Calculations on Bi1 Hf1 Mg1 (P4/nmm, tetragonal) with PBEsol yield a density of states within about 0.2 eV of the Fermi level of 0.310 states/eV per atom, a shear modulus (Hill average) of 35.52 GPa, a Young's modulus (Hill average) of 91.04 GPa, an elastic constant C11 of 113.3 GPa, an elastic constant C12 of 57.48 GPa and an elastic constant C13 of 36.84 GPa.

Calculations on Au3 Pt2 Y1 (Imm2, orthorhombic) with r2SCAN yield a density of states within about 0.2 eV of the Fermi level of 0.259 states/eV per atom, a Drude plasma energy (mean over directions) of 3.404 eV and a resistivity times mean free path, ρλ (mean over directions) of 24.61 10⁻¹⁶ Ω m².

With r2SCAN+D3(BJ), we obtain for As1 P1 (P-3m1, trigonal) (at 6 GPa) a density of states within about 0.2 eV of the Fermi level of 0.150 states/eV per atom and a mean Fermi velocity of 8.769 10⁵ m/s.

With optPBE-vdW, we obtain for C2Si3 (C2/m) a density of states within about 0.2 eV of the Fermi level of 0.118 states/eV per atom.

Calculations on As2 Pd2 Y1 (P-3m1, trigonal) (on the lattice of YCu2As2) with HSE06 yield a density of states within about 0.2 eV of the Fermi level of 0.469 states/eV per atom.

With optPBE-vdW, we obtain for RhPt5 (C2/m) (+1.2% uniaxial strain along [100]) a density of states within about 0.2 eV of the Fermi level of 2.001 states/eV per atom, an energy relative to the unstrained cell of 1.091 meV/atom and a uniaxial stress, positive in tension of 1.877 GPa.

Calculations on TiRhCu (C2/c) (+4.5% biaxial strain in the (010) plane, other dimensions held) with r2SCAN yield a density of states within about 0.2 eV of the Fermi level of 0.508 states/eV per atom, an energy relative to the unstrained cell of 67.51 meV/atom and a mean in-plane stress, positive in tension of 15.39 GPa.

Calculations on LaCoNiAs2 (I-4m2) with optB86b-vdW yield a density of states within about 0.2 eV of the Fermi level of 0.932 states/eV per atom, a spin polarisation near the Fermi level of -40.14 % and a largest spin moment on one atom of 0.506 μB.

With r2SCAN, we obtain for LuScIn (P4/nmm) (on the lattice of LaScIn) a density of states within about 0.2 eV of the Fermi level of 1.323 states/eV per atom, a Drude plasma energy (mean over directions) of 2.484 eV, a Drude plasma energy (in the basal plane) of 2.631 eV, a Drude plasma energy (along c) of 2.161 eV, a resistivity times mean free path, ρλ (mean over directions) of 18.66 10⁻¹⁶ Ω m² and a resistivity times mean free path, ρλ (in the basal plane) of 17.48 10⁻¹⁶ Ω m².

With optB88-vdW, we obtain for B2 Cr1 Fe1 (Amm2, orthorhombic) a density of states within about 0.2 eV of the Fermi level of 0.646 states/eV per atom, a mean Fermi velocity of 2.637 10⁵ m/s, a spin polarisation near the Fermi level of -5.29 % and a largest spin moment on one atom of 1.584 μB.

With HSE06, we obtain for Ag3 Al1 (Pm-3m, cubic) (on the lattice of Ag3In) a density of states within about 0.2 eV of the Fermi level of 0.255 states/eV per atom and a mean Fermi velocity of 13.46 10⁵ m/s.

Calculations on Ga4 Rh3 Ru1 (P4/mmm, tetragonal) with HSE12 yield a density of states within about 0.2 eV of the Fermi level of 0.133 states/eV per atom.

With HSE06, we obtain for La1 Pt1 Si1 (I4<sub>1</sub>md, tetragonal) a density of states within about 0.2 eV of the Fermi level of 0.480 states/eV per atom.

With LDA, we obtain for Ag2 Cd1 Te4 V1 (I-42m, tetragonal) (-0.5% uniaxial strain along [001]) a density of states within about 0.2 eV of the Fermi level of 0.419 states/eV per atom, a spin polarisation near the Fermi level of 96.67 % and a largest spin moment on one atom of 1.153 μB.

With HSE06, we obtain for PdNiSi2 (Pmn21) a density of states within about 0.2 eV of the Fermi level of 0.203 states/eV per atom.

Calculations on Cu1 Pt5 (P4/mmm, tetragonal) (on the lattice of Au5Cu) with WC yield a density of states within about 0.2 eV of the Fermi level of 1.717 states/eV per atom.

Calculations on Hf2 Mo3 Nb1 (R-3m, rhombohedral) with OFR2 yield a density of states within about 0.2 eV of the Fermi level of 0.581 states/eV per atom.

With r2SCAN, we obtain for S1 Zr1 (P-62m, hexagonal) a density of states within about 0.2 eV of the Fermi level of 0.292 states/eV per atom.

Calculations on Cu5 Sb1 Sn1 (P4/mmm, tetragonal) with vdW-DF3-opt1 yield a density of states within about 0.2 eV of the Fermi level of 0.288 states/eV per atom.

Calculations on Al1 Mg2 Zn1 (P6<sub>3</sub>/mmc, hexagonal) with HSE06 yield a density of states within about 0.2 eV of the Fermi level of 0.277 states/eV per atom.

Calculations on Mg3CuAg2 (P4/mmm) (on the lattice of Mg3AuAg2) with MS-PBEl yield a density of states within about 0.2 eV of the Fermi level of 0.299 states/eV per atom.

With PBEsol, we obtain for Al1 Cr2 Mn3 (P4/mmm, tetragonal) (at 20 GPa) a density of states within about 0.2 eV of the Fermi level of 0.653 states/eV per atom.

With LDA, we obtain for Al4 N3 Sb1 (P3m1, trigonal) (at 3 GPa) a density of states within about 0.2 eV of the Fermi level of 0.133 states/eV per atom.

With LDA, we obtain for ScCu4Ga (Cmmm) (on the lattice of YCu4Ga) a density of states within about 0.2 eV of the Fermi level of 0.535 states/eV per atom.

With optB88-vdW, we obtain for Lu1 O2 (P-1, triclinic) (on the lattice of LaO2) (remark: doubtful: a control may not isolate what it is meant to, or may not be quite as described) a density of states within about 0.2 eV of the Fermi level of 0.363 states/eV per atom.

With r2SCAN, we obtain for Nb1 Rh1 (P2/m, monoclinic) (at 9 GPa) a density of states within about 0.2 eV of the Fermi level of 0.922 states/eV per atom.

Calculations on CaScLi2Ga2 (P-3m1) (+3% biaxial strain in the (0001) plane) with r2SCAN yield a density of states within about 0.2 eV of the Fermi level of 0.582 states/eV per atom, an energy relative to the unstrained cell of 13.12 meV/atom and a mean in-plane stress, positive in tension of 3.084 GPa.

Calculations on Al3 Ca1 Fe2 (P4/mmm, tetragonal) with r2SCAN+SOC yield a density of states within about 0.2 eV of the Fermi level of 0.519 states/eV per atom, a largest spin moment on one atom of 2.374 μB and a largest orbital moment on one atom, in size of 0.039 μB.

Calculations on Ir1 Pt1 Zn1 Zr1 (I-4m2, tetragonal) with r2SCAN yield a density of states within about 0.2 eV of the Fermi level of 0.292 states/eV per atom, a mean Fermi velocity of 7.796 10⁵ m/s, a Drude plasma energy (mean over directions) of 5.509 eV, a Drude plasma energy (in the basal plane) of 3.426 eV, a Drude plasma energy (along c) of 8.219 eV and a resistivity times mean free path, ρλ (mean over directions) of 13.20 10⁻¹⁶ Ω m².

Calculations on Sb1 Sc1 Zn2 (I4/mmm, tetragonal) with LDA yield a density of states within about 0.2 eV of the Fermi level of 0.593 states/eV per atom and a mean Fermi velocity of 5.741 10⁵ m/s.

With PBEsol, we obtain for Ca1 Pd1 Zn6 (P4/mmm, tetragonal) a density of states within about 0.2 eV of the Fermi level of 0.450 states/eV per atom.

Calculations on La4CSeS2 (P2/m) with HISS yield a density of states within about 0.2 eV of the Fermi level of 0.263 states/eV per atom.